- one Fe atom on free-standing graphene with a Stone-Wales defect, where it lands: r²SCAN+rVV10 (remark: this method missed its lab check) vertical distance from the sheet midplane 1.75 Å
- one Ru atom on free-standing graphene with a single C vacancy, at 6% biaxial tension, where it lands: r²SCAN+rVV10 (remark: this method missed its lab check) vertical distance from the sheet midplane 0.90 Å
- one Nb atom on free-standing graphene with a four-atom hole (one C and its three neighbours) whose 6 rim atoms each carry one H, at its deepest site: r²SCAN+rVV10 (remark: a lower state that displaces an atom of the sheet isn't counted) vertical distance from the sheet midplane 0.45 Å, Nb Bader charge 1.07 e, Hirshfeld moment on Nb 2.58 μ_B, total spin moment M_tot 3 μ_B, d_min(Nb–C) 2.25 Å
- one Mo atom on free-standing pristine monolayer 1H-MoS2, where it lands: r²SCAN+rVV10 (remark: this method missed its lab check) vertical distance from the sheet midplane 2.78 Å
- one Ga atom on free-standing graphene with a divacancy whose 4 rim atoms each carry one H, at the transition state for passing through: r²SCAN+rVV10 vertical distance from the sheet midplane 1.37 Å, Ga Bader charge 0.71 e, Hirshfeld moment on Ga 0.34 μ_B, total spin moment M_tot 1 μ_B, d_min(Ga–C) 2.05 Å, deformation energy, E_def, of the 2D sheet 3.64 eV
- Pb single atom on pristine 1H-phase NbS2 monolayer, free-standing, where it lands: rev-vdW-DF2 (remark: the same calculation in r2SCAN+rVV10 missed its lab check) vertical distance from the sheet midplane 3.38 Å
- one Ta atom on free-standing pristine monolayer InSe, where it lands: r²SCAN+rVV10 (remark: this method missed its lab check; the atom pulls one of the sheet's from its place) vertical distance from the sheet midplane 2.90 Å
- one K atom on a suspended graphene membrane with a four-atom pore made by removing one C and the three atoms bonded to it, where it lands: r²SCAN+rVV10 (remark: this method missed its lab check) vertical distance from the sheet midplane 2.00 Å
- system of one Br atom and an unsupported graphene layer with one vacant C site, where it lands: r²SCAN+rVV10 distance d from the membrane midplane 2.24 Å, Bader charge q on the Br atom -0.05 e, magnetic moment in the PAW sphere of Br 0.01 μB, shortest distance between the guest Br and the C atoms of the sheet 1.91 Å, largest shift in position of a sheet atom 1.03 Å, net spin magnetic moment μ_s 1 μ_B
- single silver atom on free-standing graphene with a four-atom vacancy centred on one C with its three neighbours, its 6 edge atoms each bonded to one H, where it lands: r²SCAN+rVV10 (remark: this method missed its lab check) vertical distance from the sheet midplane 1.47 Å
- lone Pt atom on a substrate-free pristine GaS single layer, at its deepest site: r²SCAN+rVV10 vertical distance from the sheet midplane 0.31 Å, Pt Bader charge -1.23 e, Hirshfeld moment on Pt 0.00 μ_B, total spin moment M_tot 0 μ_B, d_min(Pt–Ga) 2.42 Å
- lone Au atom on a substrate-free pristine GaSe single layer, at its deepest site: r²SCAN+rVV10 vertical distance from the sheet midplane 0.00 Å, Au Bader charge -1.09 e, Hirshfeld moment on Au 0.09 μ_B, total spin moment M_tot 1 μ_B, d_min(Au–Ga) 2.52 Å
- free-standing h-BN monolayer with one hexagonal ring removed and its 6 rim atoms each terminated with one H, plus one Sc adatom, at the transition state for passing through: r²SCAN+rVV10 vertical distance from the sheet midplane 0.02 Å, Sc Bader charge 1.10 e, Hirshfeld moment on Sc 0.67 μ_B, total spin moment M_tot 1 μ_B, d_min(Sc–H) 1.93 Å, d_min(Sc–B) 2.23 Å
- Al adatom on freestanding h-BN monolayer with one missing hexagonal ring (six atoms), where it lands: r²SCAN+rVV10 (remark: this method missed its lab check) vertical distance from the sheet midplane 0.01 Å
- one Pd atom adsorbed on 6% biaxially tensile-strained free-standing monolayer h-BN with a single B vacancy, at the transition state for passing through: r²SCAN+rVV10 vertical distance from the sheet midplane 0.00 Å, Pd Bader charge 0.81 e, Hirshfeld moment on Pd 0.45 μ_B, total spin moment M_tot 1 μ_B, d_min(Pd–N) 1.90 Å, deformation energy, E_def, of the 2D sheet 0.36 eV
- single Ti atom on free-standing ML 1H-MoSe2 with a pair of nearest-neighbour vacant Se columns, at the transition state for passing through: r²SCAN+rVV10 vertical distance from the sheet midplane 0.82 Å, Ti Bader charge 1.30 e, Hirshfeld moment on Ti 0.51 μ_B, total spin moment M_tot 0 μ_B, d_min(Ti–Mo) 2.49 Å, d_min(Ti–Se) 2.55 Å